Computed values

HSE06 on r²SCAN geometries gives a Ga atom (bonded to 4 O; 2.96 Å from the defect) at an O vacancy holding one H (charge +1; as H on metal; the missing O was bonded to 2 Ga and 2 Zn; nearest metals Zn at 1.7 Å, Ga at 1.9 Å, Ga at 2.3 Å, Zn at 2.4 Å and Ga at 3.4 Å) in amorphous InGaZnO_x (In/Ga/Zn molar ratio 1/3/2) (remark: such values missed their lab check; a learned potential made the glass) a quadrupole coupling C_Q of ⁷¹Ga of -19.5 MHz.